With DFT (LDA), we obtain for In3Cu2Co (space group P-3m1) a density of states within about 0.2 eV of the Fermi level of 0.374 states/eV per atom.
Calculations on Ge3Sn4 (space group P-3m1) with LDA (VWN) yield a density of states within about 0.2 eV of the Fermi level of 0.519 states/eV per atom.
With DFT-PBEsol, we obtain for InFe4Ti (space group F-43m) (under biaxial strain of +0.8% in the (111) plane) (remark: doubtful) a density of states within about 0.2 eV of the Fermi level of 0.692 states/eV per atom, a spin polarisation near the Fermi level of 6.70 %, a largest spin moment on one atom of 1.740 μB, a magnetocrystalline anisotropy (positive for an easy axis) of 0.001 meV/atom, a magnetocrystalline anisotropy per volume (positive for an easy axis) of 0.008 MJ/m³ and an orbital moment of the most magnetic element of 0.044 μB.
Calculations on Sn6AuPd (space group R-3) (same cell size and shape as NiAuSn6) with HISS yield a density of states within about 0.2 eV of the Fermi level of 0.264 states/eV per atom.
With DFT (LDA), we obtain for AlMo4Ti (space group C2/m) (ε_[001] = +1.5%, uniaxial) a density of states within about 0.2 eV of the Fermi level of 0.834 states/eV per atom.
Calculations on TaNbPt (space group Fmmm) (on the lattice of TaNbNi) with HSEsol yield a density of states within about 0.2 eV of the Fermi level of 0.600 states/eV per atom.
Calculations on ordered IrOBr0.5Cl1.5 (space group C2) with rev-vdW-DF2 yield a density of states within about 0.2 eV of the Fermi level of 0.676 states/eV per atom.
Calculations on In5Ag (space group Cmmm) (under biaxial strain of +1.6% in the (100) plane, other dimensions fixed) with vdW-DF-cx yield a density of states within about 0.2 eV of the Fermi level of 0.449 states/eV per atom.
Calculations on Ag6Si (space group P4/mmm) with DFT (LDA) yield a density of states within about 0.2 eV of the Fermi level of 0.311 states/eV per atom.
Calculations on CoGe2 (space group I4/mmm) with DFT (r2SCAN) yield a density of states within about 0.2 eV of the Fermi level of 0.513 states/eV per atom, a mean Fermi velocity of 5.381 10⁵ m/s, a shear modulus (Hill average) of 36.06 GPa, a Young's modulus (Hill average) of 99.16 GPa, an energy relative to the I4/mcm structure of 323.6 meV/atom and a Poisson's ratio (Hill average) of 0.375.
Calculations on Sn2NbTe6 (space group C2/m) with hybrid DFT (HSE06) yield a density of states within about 0.2 eV of the Fermi level of 0.523 states/eV per atom.
Calculations on NiSi (space group C2/m) with hybrid DFT (HSE06) yield a density of states within about 0.2 eV of the Fermi level of 0.218 states/eV per atom.
With PBEsol+SOC, we obtain for Zn2AgHf (space group Fm-3m) a density of states within about 0.2 eV of the Fermi level of 0.465 states/eV per atom, a mean Fermi velocity of 5.184 10⁵ m/s, a shear modulus (Hill average) of 40.63 GPa, a Young's modulus (Hill average) of 109.8 GPa, an elastic constant C11 of 151.1 GPa and an elastic constant C12 of 108.5 GPa.
With DFT (LDA), we obtain for AgCoRuV (space group Pmmm) a density of states within about 0.2 eV of the Fermi level of 0.941 states/eV per atom, a mean Fermi velocity of 2.245 10⁵ m/s, a spin polarisation near the Fermi level of -57.25 % and a largest spin moment on one atom of 1.052 μB.
With rev-vdW-DF2, we obtain for Sn2TiSe6 (space group P-31m) a density of states within about 0.2 eV of the Fermi level of 0.486 states/eV per atom.
With rVV10, we obtain for Al4Pt2Mo2Nb (space group C222) (under 4 GPa pressure) a density of states within about 0.2 eV of the Fermi level of 0.776 states/eV per atom.